Calculated properties

1. diamond cubic Si [Fd-3m]: DFT-r2SCAN bulk modulus 98 GPa; vs expt.: bulk modulus 98.8 GPa (300 K)
2. IrCu2Al [R3m]: DFT-r2SCAN density of states within about 0.2 eV of the Fermi level 0.427 states/eV per atom
3. Ba₂TiPbO₆ [#38]: MACE-MPA-0 (machine-learned potential) volume 15.3 Å³/atom
4. PbCl₂, 2D slab, +1% uniaxial strain along a shortest lattice vector: GLLB-SC theoretical band gap 5.35 eV
5. HfTi₂MoN₄ [#156]: DFT-PBEsol volume 9.9 Å³/atom
6. Th₂FeN₃ [#71]: DFT-PBEsol density of states within about 0.4 eV of the Fermi level 0.426 states/eV per atom
7. ordered Mg₂Ge₀.₅Si₀.₅O₄ [#156]: revPBE hole mass (harmonic mean over directions) 3.663 m_e
8. Cu3Zn [R-3m]: DFT-PBEsol (remark: doubtful: it includes the strain energy of another functional's geometry) formation energy -0.02 eV/atom; vs expt.: Cu3Zn (phase not stated): formation enthalpy -30.1 kJ/mol (298 K)
9. ordered W₀.₅Mo₀.₅N [#194]: PET-OMat-S (machine-learned potential) (remark: without LO-TO splitting) highest zone-center phonon frequency 631 cm-1
10. BaSnNb2O6 [P4/mmm], -2% biaxial strain in the (001) plane: DFT-PBE density of states within about 0.2 eV of the Fermi level 0.309 states/eV per atom
11. BiSbSe₂Te [#160]: PET-OMAD-S+D3(BJ) (machine-learned potential) formation energy -0.24 eV/atom
12. Pt₂Co₃Si₁₀ [#166]: DFT-r2SCAN volume 13.8 Å³/atom
13. Hf3TiO8 [P4/mmm], on the lattice of Hf3ZrO8: DFT-PBEsol theoretical smallest direct gap 1.384 eV
14. TaWMoN₃ [#146]: DFT-PBE volume 10.5 Å³/atom
15. ordered Hf₀.₅Zr₀.₅NbN₂ [#47]: MACE-MPA-0 (machine-learned potential) bulk modulus 272 GPa
16. NbWTe₄, 2D slab, +2% biaxial strain in its plane: PET-OMat-S (machine-learned potential) (remark: without LO-TO splitting) highest zone-center phonon frequency 249 cm-1
17. KNaGeAs₂ [#46]: DFT (LDA) theoretical band gap 0.57 eV
18. CaGa₂S₄ [#66], +0.75% uniaxial strain along [100]: DFT-PBEsol (remark: doubtful) hole mass (harmonic mean over directions) 0.720 m_e
19. wurtzite GaSb [#186]: PET-OMat-S (machine-learned potential) volume 30.0 Å³/atom
20. NiCoO2 [R-3m], on the lattice of PtCoO2: DFT-PBEsol net magnetic moment 0.12 μB/atom
21. TiTaNb2 [Pmmm], on the lattice of TiTaW2: LAK theoretical band gap 0.00 eV
22. kalsilite (KAlSiO4) [P63]: DFT-PBE formation energy -2.80 eV/atom; vs expt.: formation enthalpy -2131.4 kJ/mol, or -3.1557 eV/atom (kalsilite, 298.15 K)
23. NaCu₇O₄ [#12], +1.5% shear strain between [010] and [001]: PBE+U theoretical band gap 0.95 eV
24. In₃NAsSb [#156], at 1.5 GPa: DFT-PBEsol lattice constant a 4.066 Å, lattice constant c 20.75 Å, density 6.206 g/cm³, mean distance to the nearest neighbour 2.432 Å, shortest distance from As to its first shell of neighbours 2.547 Å, longest distance from As to its first shell of neighbours 2.588 Å